First-principles data

Compound  Symmetry  System  Theory  Remark  Result
intermetallic Cr₂AgAu₉  No. 123  -  r2SCAN meta-GGA  -  3d-projected local density of states at the Fermi level per eV per chromium atom 0.25; 4d-projected local density of states at the Fermi level per eV per silver atom 0.022; 5d-projected local density of states at the Fermi level per eV per gold atom 0.092
lithium iron chromium oxide LiFe₄CrO₈  No. 12  -  r2SCAN+U  -  absolute value of the nuclear quadrupole coupling constant of chromium 8.72 MHz; Cr NQR frequency ν_NQR (highest line) 4.36 MHz
LiVTe₃O₁₂  No. 3  -  r2SCAN meta-GGA  -  effective mass of electrons along the ab-plane normal 1.2 m_e; electron effective mass along b 3.1 m_e; electron effective mass along a 3.1 m_e
intermetallic SrRh₂Sn  No. 194  -  r2SCAN meta-GGA  -  unscreened plasma frequency 3.76 eV; rms band velocity at the Fermi level 6.09 ×10⁵ m/s; resistivity–mean free path product (ρλ) 21.5 ×10⁻¹⁶ Ω m²; minimum unscreened plasma frequency 3.00 eV; largest principal plasma frequency 4.08 eV; product of resistivity and electron mean free path along the most favourable axis 19.1 ×10⁻¹⁶ Ω m²
YNi6Ga4  P-6m2  -  r2SCAN meta-GGA  -  DOS at the Fermi level 0.62 per eV per atom
HfCrAl5  P4/mmm  -  r2SCAN meta-GGA  -  imaginary part of the dielectric constant due to interband transitions at 0.5 eV 30; imaginary part of the dielectric constant due to interband transitions at 0.75 eV 25; imaginary part of the dielectric constant due to interband transitions at 1 eV 18; imaginary part of the dielectric constant due to interband transitions at 1.25 eV 17; imaginary part of the dielectric constant due to interband transitions at 1.5 eV 16; imaginary part of the dielectric constant due to interband transitions at 2 eV 17
intermetallic ScNiPt₂  No. 139  -  r2SCAN meta-GGA  -  average Bader charge of Sc 1.67 e; average Bader charge of Ni 0.10 e; average Bader charge of Pt -0.89 e
intermetallic Ca₂NiRhSn₂  No. 26  119Sn Mössbauer resonance  r2SCAN meta-GGA  -  mean isomer shift δ with respect to CaSnO₃ or SnO₂ 1.77 mm/s
barium iridium oxide Ba₁₁Ir₄O₂₄  No. 88  -  r2SCAN meta-GGA  -  Ir–O nearest-neighbor distance 1.89 angstrom; Ba–O nearest-neighbor distance 2.54 angstrom
Ba2SrGa2  P-3m1  -  r2SCAN meta-GGA  -  imaginary part of the dielectric constant due to interband transitions at 3 eV 5.8; imaginary part of the dielectric constant due to interband transitions at 5 eV 3.3
lithium samarium oxide LiSmO₂  No. 14  -  GW (G0W0@r2SCAN)  4f levels left out  calculated minimum direct band gap 6.31 eV; quasiparticle residue at the top of the valence band 0.77; quasiparticle residue at the bottom of the conduction band 0.84
lithium uranium zirconium nitride Li₆U₂ZrN₆  No. 162  -  r2SCAN meta-GGA  -  Li–N nearest-neighbor distance 2.09 angstrom; Zr–N nearest-neighbor distance 2.30 angstrom; U–N nearest-neighbor distance 2.35 angstrom
intermetallic PdAgAl₂  No. 123  -  r2SCAN meta-GGA  -  CIE 1976 lightness 80; color coordinate a* -1; b* coordinate in CIELAB colour space 0.00; CIELAB chroma 1
intermetallic Sr₂Cu₇Al₁₂  No. 147  -  r2SCAN meta-GGA  -  absorption cross section per unit volume of a small sphere in water from 400 to 700 nm 12 μm²/μm³; absorption cross section per unit volume of a small sphere in water from 700 to 1350 nm 3.9 μm²/μm³
ZrMo  Imma  -  r2SCAN meta-GGA  -  imaginary part of the dielectric constant due to interband transitions at 0.5 eV 85; imaginary part of the dielectric constant due to interband transitions at 0.75 eV 49; imaginary part of the dielectric constant due to interband transitions at 1 eV 33; imaginary part of the dielectric constant due to interband transitions at 1.25 eV 28; imaginary part of the dielectric constant due to interband transitions at 1.5 eV 24; imaginary part of the dielectric constant due to interband transitions at 2 eV 25
bismuth neptunium oxide Bi₆NpO₁₂  No. 148  -  r2SCAN+U  -  site-projected magnetic moment of Np 1.07 Bohr magnetons